Calculated properties

r2SCAN+rVV10 gives orthorhombic In5As2PSO2 (Pmm2) (remark: doubtful: the cell and its end members may not have kept one structure) a mixing energy relative to In5As3SO2 and In5P3SO2 in the Pmm2 structure of 2.644 meV/atom.